Calculated properties

inverse Heusler Fe2CoSi (F-43m, No. 216)
functional: PET-OMat-S (machine-learned potential)
remark: without LO-TO splitting
highest-frequency Γ mode without LO–TO splitting: 318 cm-1

C3 Ge4 Sn5 (Cm, No. 8)
functional: PET-OMat-S (machine-learned potential)
softest optical mode frequency at q = 0 (negative if unstable): 34.93 cm-1

Al1 Ir1 Ni1 Ta1 (R3m, No. 160)
functional: PBEsol
enthalpy of formation: -0.57 eV/atom

Ru1 Y1 Zn2 (I4/mmm, No. 139)
functional: rev-vdW-DF2
electronic density of states near the Fermi level (within about 0.2 eV): 0.366 states/eV per atom
mean magnitude of the group velocity on the Fermi surface: 6.140 10⁵ m/s